Simulation summary

Formula & Space group & Case & Functional & Result & measured \\
\hline
WC-type molybdenum monocarbide & - & - & DFT-PBEsol & electronic density of states near the Fermi level (within about 0.4 eV) 0.222 states/eV per atom & - \\
Ca2CuO2Br2 & - & S substituting for Br in a sheet, 1 in 8 & optB88-vdW & electronic density of states near the Fermi level (within about 0.4 eV) 0.167 states/eV per atom & - \\
intermetallic CoCu2 & C2/m & (110)-oriented surface, d_slab = 7.1 Å & PET-OMat-S (machine-learned potential) & surface energy 1.97 J/m² & - \\
gallium antimonide-I & - & (110)-oriented surface, d_slab = 10.8 Å & LAK & computed minimum direct band gap 1.155 eV & bulk GaSb (zincblende, F-43m): band gap = 0.73 eV (300 K) \\
GST124 (GeSb2Te4) & R3m & Al atom occupying a Ge lattice site, on 1 of 4 sublattice sites & rev-vdW-DF2 & lattice parameter a 4.267 angstrom; c 41.21 angstrom; average nearest-neighbor distance at the 3-coordinate dopant site 2.784 angstrom; relative variation of the volume per atom -0.679 % & - \\
sodium lithium niobium oxide (NaLiNb2O6) & R3 & Hg atom occupying a Na lattice site, on 1 of 4 sublattice sites & DFT-PBEsol & net spin magnetization integrated over the cell 1 μ_B; maximum local spin moment 0.212 μ_B & - \\
tantalum molybdenum nitride (TaMoN2) & P63/mmc & - & DFT (LDA) & electronic density of states near the Fermi level (within about 0.4 eV) 0.290 states/eV per atom & - \\
cadmium tin oxide (CdSn5O6) & Pmm2 & N atom occupying an O lattice site (site 2 of 4), N doping level: 8.33% & rVV10 & electronic density of states near the Fermi level (within about 0.4 eV) 0.123 states/eV per atom & - \\